Calculated properties

Within r2SCAN, the (100) surface of TiWO5 (Pmn21) (9.4 Å film) is found to have a surface energy of 0.85 J/m2.

The (010) surface plane of HfMoAs<sub>4</sub> (Cm) (film 6.7 angstroms in thickness) was studied in RPBE (remark: doubtful: it includes the strain energy of another functional's geometry), where its surface energy equals 1.28 J/m2.

Within PET-MAD-S 1.6 (machine-learned potential), the (0001) surface plane of Ni3Sn-type LaAl<sub>3</sub> (P6<sub>3</sub>/mmc) (film 9.2 angstroms in thickness) is found to have a surface energy of 1.13 J/m2.

The (010) surface of Ti3WCN (Imm2) (8.6 Å film) was studied in PET-OMat-S (machine-learned potential), where its surface energy equals 1.79 J/m2.

Within LDA, the (110) surface of WMoSi4 (P4/mmm) (4.5 Å film) is found to have a surface energy of 2.49 J/m2.

Within r²SCAN+D4, the (100) surface plane of ordered AlP<sub>0.4</sub>As<sub>0.6</sub> (I-4m2) (film 4.0 angstroms in thickness) (remark: doubtful: it includes the strain energy of another functional's geometry) is found to have a surface energy of 0.83 J/m2.

The (110) surface plane of Ba<sub>2</sub>Te<sub>3</sub> (I4<sub>1</sub>md) (film 7.0 angstroms in thickness) was studied in rSCAN (remark: doubtful: it includes the strain energy of another functional's geometry), where its surface energy equals 0.37 J/m2.

Within PET-OMAD-S (machine-learned potential), the (10-10) surface plane of Ti<sub>2</sub>VCN<sub>2</sub> (P-3m1) (film 7.8 angstroms in thickness) is found to have a surface energy of 3.08 J/m2.

Within PET-OMat-S (machine-learned potential), the (100) surface plane of rutile (TiO<sub>2</sub>) (film 9.2 angstroms in thickness) is found to have a surface energy of 0.59 J/m2. In the lab, TiO2 (rutile, P42/mnm) shows a mean surface energy of 2.2 J/m² (anhydrous surface).

Within revPBE, the (10-10) surface plane of Mg<sub>5</sub>In (P-62m) (film 19.2 angstroms in thickness) (remark: doubtful: it includes the strain energy of another functional's geometry) is found to have a surface energy of 0.76 J/m2.

The (11-20) surface of wurtzite MgO (P63mc) (8.3 Å film) was studied in PBEsol, where its surface energy equals 1.47 J/m2. In experiments on MgO (Fm-3m), the mean surface energy is 1.04 J/m² (total surface energy, extrapolated to 0 K, heat of solution).

The (11-20) surface plane of FePd (R-3m) (film 9.5 angstroms in thickness) was studied in r2SCAN (remark: doubtful: it includes the strain energy of another functional's geometry), where its surface energy equals 1.77 J/m2.